| Compound | Case | Theory | Remark | Thermochemical threshold at 0 K [eV] |
|---|---|---|---|---|
| the gas-phase ion-pair formation e⁻ + SiF3(dmae) → SiF3⁻ + dmae⁺ (rearranged) + e⁻ | dmae: 2-dimethylaminoethoxo | PBE0-D3(BJ)//ωB97X-D3(BJ) | not checked against measurements | 7.99 |
| dissociative attachment process e + CHF2CN → F + CHFCN⁻ in the gas phase | parent molecule: difluoroacetonitrile | r2SCAN-D4//ωB97X-D3(BJ) | not checked against measurements | 2.91 |
| the gas-phase dissociative electron attachment e⁻ + PGMEA → CH3OCH2CH(CH3)OCO + CH3⁻ | parent molecule: 1-methoxy-2-propyl acetate | PBE0-D3(BJ)//ωB97X-D3(BJ) | not checked against measurements | 4.00 |
| BI⁺ + F + 2e⁻ channel in electron ionization of gaseous BFI | - | PBE0-D3(BJ)//ωB97X-D3(BJ) | not checked against measurements | 14.86 |
| dissociative electron ionisation of an isolated RuO3F molecule giving neutral RuO2F, O⁺ and 2 outgoing electrons | - | B2GP-PLYP-D3(BJ)//ωB97X-D3(BJ) | not checked against measurements | 16.69 |
| gas-phase dissociative electron attachment e⁻ + Rh(hfac)(CO) → Rh(CO) + hfac⁻ | hfac: hexafluoroacetylacetonato | B2GP-PLYP-D3(BJ)//ωB97X-D3(BJ) | not checked against measurements | -0.39 |
| gas-phase dissociative ionization e⁻ + InBr3(NCMe) → InBr2(NCMe) + Br⁺ + 2 e⁻ | NCMe: acetonitrile | r2SCAN-D4//ωB97X-D3(BJ) | not checked against measurements | 15.19 |
| gas-phase dissociative ionization e⁻ + SiH2(SMe2) → SiH2⁺ + Me2S + 2 e⁻ | - | r2SCAN-D4//ωB97X-D3(BJ) | not checked against measurements | 10.22 |
| the gas-phase dissociative ionization e⁻ + YCl3(SMe2) → YCl2(SMe2) + Cl⁺ + 2 e⁻ | - | ωB97M-V//ωB97X-D3(BJ) | not checked against measurements | 18.77 |
| gas-phase dissociative electron attachment e⁻ + SiH3(NsBu2) → SiH2(NsBu2)⁻ + H | - | r2SCAN-D4//ωB97X-D3(BJ) | not checked against measurements | 2.52 |
| gas-phase ion-pair dissociation e⁻ + C2HF3 → C2F3⁺ + H⁻ + e⁻ | parent molecule: trifluoroethylene | B2GP-PLYP-D3(BJ)//ωB97X-D3(BJ) | not checked against measurements; a ground state's spin is unsure | 14.40 |
| gas-phase ion-pair formation e⁻ + c-Si6H12 → H11Si6⁺ (SMILES [SiH]1[SiH2][SiH2][SiH2][SiH2][SiH2]1) + H⁻ + e⁻ | parent molecule: cyclohexasilane | CCSD(T)//ωB97X-D3(BJ) | not checked against measurements | 9.43 |
| gas-phase dissociative ionization e⁻ + MgCl(SMe) → Mg(SMe) + Cl⁺ + 2 e⁻ | - | PBE0-D3(BJ)//ωB97X-D3(BJ) | not checked against measurements | 17.60 |
| the gas-phase dissociative ionization e⁻ + CH2FCHF2 → CH2FCF2⁺ + H + 2 e⁻ | parent molecule: 1,1,2-trifluoroethane | r2SCAN-D4//ωB97X-D3(BJ) | - | 12.38 |
| dissociative attachment process e + CrOF2 → O + CrF2⁻ in the gas phase | - | r2SCAN-D4//ωB97X-D3(BJ) | not checked against measurements | 3.80 |
| dissociative electron attachment to gas-phase CHF2Br yielding F⁻ and CHFBr | - | ωB97M-V//ωB97X-D3(BJ) | not checked against measurements | 1.73 |
| gas-phase ion-pair formation e⁻ + PHMe2 → PHMe⁺ + CH3⁻ + e⁻ | - | CCSD(T)//ωB97X-D3(BJ) | not checked against measurements | 11.69 |
| gas-phase ion-pair formation e⁻ + C3H8 → iPr⁺ + H⁻ + e⁻ | parent molecule: propane | CCSD(T)//ωB97X-D3(BJ) | not checked against measurements | 10.85 |
| dissociative attachment process e + GeCl2(CO) → Cl + GeCl(CO)⁻ in the gas phase | - | PBE0-D3(BJ)//ωB97X-D3(BJ) | not checked against measurements | 2.09 |
| electron ionization of gaseous CoCl2(PH3) with neutral loss of CoCl2 to leave PH3⁺ and 2 free electrons | - | B2GP-PLYP-D3(BJ)//ωB97X-D3(BJ) | not checked against measurements | 10.38 |
| dissociative electron ionisation of an isolated SnH2(NH2) molecule giving neutral SnH(NH2), H⁺ and 2 outgoing electrons | - | PBE0-D3(BJ)//ωB97X-D3(BJ) | not checked against measurements | 15.13 |
| the gas-phase ion-pair formation e⁻ + P(SH) → P⁺ + SH⁻ + e⁻ | - | r2SCAN-D4//ωB97X-D3(BJ) | not checked against measurements; a ground state's spin is unsure | 11.26 |
| dissociative electron ionisation of an isolated HfCl4(NH3) molecule giving neutral HfCl3(NH3), Cl⁺ and 2 outgoing electrons | - | r2SCAN-D4//ωB97X-D3(BJ) | not checked against measurements | 18.20 |
| gas-phase ion-pair dissociation e⁻ + IrHF → IrH⁺ + F⁻ + e⁻ | - | PBE0-D3(BJ)//ωB97X-D3(BJ) | not checked against measurements; a ground state's spin is unsure | 9.43 |